First-principles data

a-InGaZnO4 (6.9 OH/nm²), band of the bend of OH bonded to two Zn (mixed with the bend of OH bonded to Ga and In; the lower in wavenumber of 2 such; one mode per cell) at the reacting site before the step O-H* + O-AlMe2* → (O)2AlMe* + CH4 (earlier: AlMe3 monomer binds at O-H and loses Me as CH4), 1.2 nm² cell by PBEsol (remark: not checked against measurements; one small patch, and a learned potential made the glass) -> infrared intensity I⊥ (per cell, field perpendicular to the surface plane) 0.1 km/mol
α-cristobalite SiO2(101) slab bearing 4.9 single silanols (≡Si-OH) per square nanometer of surface, band of the Hf-N stretch of N bonded to two C and Hf (mixed with the rock of CH3 bonded to N; symmetric N-C stretch of CH3 bonded to N; one mode per cell) at the reacting site after the step O-H* + HfCp(NMe2)3 → O-Hf(NMe2)3* + CpH, 1.6 nm² cell by rev-vdW-DF2 (remark: not checked against measurements; the product may have lower forms) -> infrared intensity I⊥ (per cell, field perpendicular to the surface plane) 7.9 km/mol
bare (110) facet of GaAs, band of the antisymmetric N-C stretch of CH3 bonded to N (one mode per cell) at the reacting site after the step SiMe3(NMe2) → SiMe3* + NMe2*, 1.4 nm² cell by rev-vdW-DF2 (remark: not checked against measurements; the product may have lower forms) -> infrared intensity I⊥ (per cell, field perpendicular to the surface plane) 0.3 km/mol
β-Si3N4(0001) with 6.0 NH2/nm² and 6.0 NH/nm², band of the symmetric C-H stretch of CH3 bonded to C (one mode per cell) at the reacting site after the step N-Hf(NH2)(NEtMe)2* + NH3 → N-Hf(NH2)2(NEtMe)* + HNEtMe (earlier: Hf(NEtMe)4 binds at N-H and loses NEtMe as HNEtMe, then NH3 replaces the grafted group's NEtMe with NH2, releasing HNEtMe), 1.5 nm² cell by PBEsol (remark: not checked against measurements; the product may have lower forms; rough, from few k-points) -> sum of the two in-plane components of the infrared intensity per cell 34 km/mol
Ir(111), with a quarter layer of O in fcc hollows (2×2), band of the bend of CH bonded to two C and Ru (mixed with the C-C stretch of CH bonded to two C and Ru; C-C stretch of CH2 bonded to two C; the highest in wavenumber of 6 such; one mode per cell) at the reacting site after the step Ru(EtCp)2 → C14H17Ru* + H* (Ru(EtCp)2 dissociates at a C-H bond of an ethyl's CH3), 1.0 nm² cell by r2SCAN+rVV10 (remark: not checked against measurements; the product may have lower forms) -> infrared intensity I⊥ (per cell, field perpendicular to the surface plane) 0.5 km/mol
clean Si(001)-(2×1) surface, band of the Ge-H stretch of GeH bonded to three Si (one mode per cell) at the reacting site after the step H2O(g) → OH* + H* (at the two atoms of one dimer (bare Si and bare Ge)), 2.4 nm² cell by PBEsol (remark: not checked against measurements; the product may have lower forms) -> infrared intensity I⊥ (per cell, field perpendicular to the surface plane) 20 km/mol
a-HfO2 (6.7 OH/nm²), band of the O-H stretch of OH bonded to Hf (one mode per cell) at the reacting site before the step O-H* + MoO2Cl2 → O-MoO2Cl* + HCl, 1.2 nm² cell by PBEsol (remark: not checked against measurements; one small patch, and a learned potential made the glass) -> infrared intensity I⊥ (per cell, field perpendicular to the surface plane) 12 km/mol
clean Rh(111) surface, band of the C-H stretch of CH3 bonded to two Rh (the lower in wavenumber of 2 such; one mode per cell) at the reacting site after the step AlMe3 → AlMe2* + Me*, 1.0 nm² cell by PBEsol (remark: not checked against measurements; the product may have lower forms) -> infrared intensity I⊥ (per cell, field perpendicular to the surface plane) 0.3 km/mol
2×1-reconstructed (100) face of germanium with one hydrogen atom chemisorbed on every dimer atom, band of the antisymmetric N-C stretch of CH3 bonded to N (3 modes per cell) at the reacting site after the step Ge-H* + Hf(NMe2)4 → Ge-Hf(NMe2)3* + HNMe2, 1.3 nm² cell by PBEsol (remark: not checked against measurements; the product may have lower forms; rough, from few k-points) -> sum of the two in-plane components of the infrared intensity per cell 98 km/mol
AlN(10-10), with one NH2 on each top Al and one H on each top N, band of the Al-N stretch of NH2 bonded to Al and Hf (one mode per cell) at the reacting site after the step N-H* + Hf(NMe2)4 → N-Hf(NMe2)3* + HNMe2, 0.9 nm² cell by r2SCAN+rVV10 (remark: not checked against measurements; noisy force constants; the product may have lower forms) -> infrared intensity I⊥ (per cell, field perpendicular to the surface plane) 17 km/mol
Ru(0001) covered by a quarter monolayer of hcp-hollow O in a (2×2) structure, band of the symmetric Ru-C stretch of CH bonded to two C and Ru (one mode per cell) at the reacting site after the step RuCp2 → C10H9Ru* + H* (RuCp2 dissociates at a C-H bond of a ring), 1.0 nm² cell by PBEsol (remark: not checked against measurements; the product may have lower forms) -> infrared intensity I⊥ (per cell, field perpendicular to the surface plane) 1.7 km/mol
hydroxylated (001)-oriented monoclinic ZrO2 surface with 7.5 × 10¹⁴ bridging OH/cm², band of the O-H stretch of weakly hydrogen-bonded OH bonded to two Zr (2 modes per cell) at the reacting site after the step O-H* + HfCl4 → O-HfCl3* + HCl, 1.1 nm² cell by PBEsol (remark: not checked against measurements; the product may have lower forms; rough, from few k-points) -> sum of the two in-plane components of the infrared intensity per cell 990 km/mol
hydroxylated h-La2O3(0001) slab carrying 10.0 OH groups per nm², band of the bend of OH bonded to three La (the 2nd highest in wavenumber of 3 such; one mode per cell) at the reacting site before the step O-HfCl3* + H2O → O-HfCl2(OH)* + HCl (earlier: HfCl4 binds at O-H and loses Cl as HCl), 1.2 nm² cell by PBEsol (remark: not checked against measurements; one of several forms of this termination; less sure, as it couples to atoms that were held; rough, from few k-points) -> sum of the two in-plane components of the infrared intensity per cell 290 km/mol
clean Pt(111) surface, band of the Mo-Cl stretch of Cl bonded to Mo (one mode per cell) at the reacting site after the step MoO2Cl2 → MoO2Cl* + Cl*, 1.1 nm² cell by r2SCAN+rVV10 (remark: not checked against measurements; the product may have lower forms) -> infrared intensity I⊥ (per cell, field perpendicular to the surface plane) 22 km/mol
clean Cu(110) surface, band of the rock of CH3 bonded to Si (the higher in wavenumber of 2 such; 3 modes per cell) at the reacting site after the step SiMe3(NMe2) → SiMe3* + NMe2*, 1.1 nm² cell by r2SCAN+rVV10 (remark: not checked against measurements; the product may have lower forms) -> infrared intensity I⊥ (per cell, field perpendicular to the surface plane) 57 km/mol
bare Mo(110), band of the antisymmetric deformation of CH3 bonded to Al and Mo (the higher in wavenumber of 2 such; one mode per cell) at the reacting site after the step AlHMe2 → AlMe2* + H*, 1.1 nm² cell by rev-vdW-DF2 (remark: not checked against measurements; the product may have lower forms) -> infrared intensity I⊥ (per cell, field perpendicular to the surface plane) 2.1 km/mol